We ran r2SCAN+rVV10 on the etch step (*P)2(*PH)GaCl → the surface without it + GaCl(g) (GaCl leaving; once the site has reacted with 1 HCl) on GaP (110) surface, no adsorbates (in-plane supercell area: 1.25 nm2) and found that its zero-point correction to the reaction energy (to the separated products) is -0.07 eV.